Task: estimate the PET-OMat-S (machine-learned potential) result for CuGa3As2Se2 in P-4m2.
Answer: volume 23.2 Å³/atom